DFT results

YCrGa5 in P4/mmm, spins ferromagnetic by LDA → net magnetization 0.31 Bohr magnetons per atom
MoNiMn2O6 in R3, rhombohedral, under an applied pressure of 2 GPa by SOGGA11 → net magnetization 0.79 Bohr magnetons per atom
GaN4 in C2/m by PET-OMat-S (machine-learned potential) → ΔHf 0.51 eV/atom
Ag3PO4 in P-43n, -1.6% uniaxial strain along [001] by HSE06 → strong-absorption onset (α = 10 μm⁻¹) 5.178 eV, R(589 nm) 8.705 %, refractive index at a wavelength of 589 nm 1.837, Im(ñ) at 589 nm 0.009, refractive index at a wavelength of 193 nm 2.172, Im(ñ) at 193 nm 0.454; vs lab value: unstrained Ag3PO4 (cubic H2_1, P-43n): refractive index = 1.975 (at 589 nm)
ZnAt2 in I-42d by LDA (remark: doubtful: it relaxed to a cell whose proportions differ from the given one's by over 8%) → harmonic mean of the directional hole effective masses 0.352 m_e, G_Hill 8.53 GPa, E_Hill 21.50 GPa, stiffness matrix element C11 21.38 GPa, stiffness matrix element C12 7.39 GPa
In2CoYb in Cmcm, orthorhombic by HSE06 (remark: doubtful: it includes the strain energy of another functional's geometry) → ΔHf -0.02 eV/atom
In5BN5Sb in Cm, monoclinic by SevenNet-0 (machine-learned potential) (remark: without LO-TO splitting) → highest-frequency Γ mode without LO–TO splitting 826 1/cm
Hf2O3 in C2/m, monoclinic, +0.75% uniaxial strain parallel to [010] by r²SCAN → average DOS within approximately ±0.2 eV of the Fermi level 0.334 states/eV per atom, strain-induced change in total energy 0.402 meV per atom, applied uniaxial stress (σ > 0 for tension) 1.209 GPa
RbTe in Pbam, orthorhombic, ε = +2.4% along [100], all other strain components zero by PBEsol (remark: doubtful) → CBM effective mass 0.76 m_e
Zn3Mg2SSe4 in R3m, rhombohedral by PBEsol (remark: without LO-TO splitting) → highest-frequency Γ mode without LO–TO splitting 334 1/cm
Ni7CoSi2Ge2 in Pm, monoclinic, biaxial ε∥ = +2%, (010) plane by r²SCAN → mean atomic volume 11.3 Å3/atom
SnTaZrS6 in Cm, monoclinic, biaxial ε∥ = +1%, (001) plane by HSE06+D3(BJ) → average DOS within approximately ±0.2 eV of the Fermi level 0.171 states/eV per atom
ordered ZrTe1.25S0.75 in Cm, monoclinic by TM (remark: doubtful: the average over energy may be far from the value at the Fermi level itself, and can even change the other way) → average DOS within approximately ±0.4 eV of the Fermi level 0.221 states/eV per atom
LuTaO4 in Cmc21 by PBEsol → ΔHf -3.22 eV/atom
FeZrScGe2 in C2/m, monoclinic by r²SCAN → average DOS within approximately ±0.2 eV of the Fermi level 0.648 states/eV per atom, G_Hill 81.69 GPa, E_Hill 204.2 GPa, ν_VRH 0.250, aggregate compressional wave velocity VP 6.064 km/s, transverse acoustic velocity vT in polycrystalline form 3.502 km/s
Hf2CN4 in P-3m1, trigonal, biaxial ε∥ = +3%, (0001) plane by PBEsol → CBM effective mass 1.06 m_e
InRh6Ir in P4/mmm, tetragonal, +3% uniaxial strain parallel to [001] by PBEsol+DMFT → largest paramagnetic-state d-shell local moment at long times 0.116 Bohr magnetons, maximum instantaneous local moment of a d shell 1.316 Bohr magnetons, m*/m_band 1.177
Cu7Rh3 in Cm, monoclinic by r²SCAN → ΔHf 0.05 eV/atom
V5Ge3 in P63/mcm, +1% uniaxial strain along [1-100] by r²SCAN (remark: doubtful) → net magnetization 0.29 Bohr magnetons per atom
VIn3O7 in R3m, rhombohedral by PET-MAD-S 1.6 (machine-learned potential) → mean atomic volume 14.8 Å3/atom
In2NP in P3m1 by HSE06 → computed energy gap 0.00 eV
GeSe2 in I-42d, +1.6% biaxial strain in the (001) plane by G0W0+BSE → index of refraction n at a wavelength of 589 nm accounting for electron-hole attraction 2.666; vs lab value: unstrained GeSe2 (phase not stated): refractive index = 3.32 (at 589 nm, greatest principal value)
GaZn3Au4Ba2 in P-4m2, tetragonal, biaxial ε∥ = +4.5%, (001) plane by MACE-MPA-0 (machine-learned potential) → strain-induced change in total energy 14.13 meV per atom, avg. in-plane stress (+ = tension) 2.230 GPa
NaRuBiSbO6 in R3, +1.2% biaxial strain in the (0001) plane by HSE06 → net magnetization 0.10 Bohr magnetons per atom
C2H5F6N2Bi in P21/c, monoclinic by PET-MAD-S 1.6+D3(BJ) (machine-learned potential) (remark: without LO-TO splitting) → highest-frequency Γ mode without LO–TO splitting 3404 1/cm
V2NbGe6 in C222, orthorhombic, biaxial ε∥ = -0.75%, (010) plane by PBEsol → average DOS within approximately ±0.2 eV of the Fermi level 0.554 states/eV per atom, strain-induced change in total energy 2.060 meV per atom, avg. in-plane stress (+ = tension) -2.892 GPa
RbCs2AsF6 in Fm-3m, cubic, biaxial ε∥ = -1.2%, (110) plane by HSE06 → mass per unit volume 4.237 g/cc, mean distance to the closest neighbouring atom 2.364 Å, shortest Rb–X distance (X in the first shell) 2.650 Å, maximum first-shell Rb–neighbour separation r_max 2.694 Å, strain component in the direction normal to (110) 1.202 %
Fe2Co7Pd3 in Cm by BEEF-vdW → net magnetization 1.51 Bohr magnetons per atom
PbSnBeSe3 in I4mm by PBEsol+SOC → computed energy gap 0.00 eV
Cu2Ni3Ag in P-3m1, trigonal by HSEsol (remark: doubtful: the cell isn't fully relaxed) → average DOS within approximately ±0.4 eV of the Fermi level 0.302 states/eV per atom, spin polarization P close to the Fermi level -19.81 %, largest local magnetic moment (spin contribution) 0.928 Bohr magnetons
Pb4Pd3 in R-3m, rhombohedral by r²SCAN → ΔHf -0.25 eV/atom
CoPt2Cu3 in Pmmm by r²SCAN → aggregate compressional wave velocity VP 4.575 km/s, transverse acoustic velocity vT in polycrystalline form 2.244 km/s, θD from the mean sound velocity 320.4 K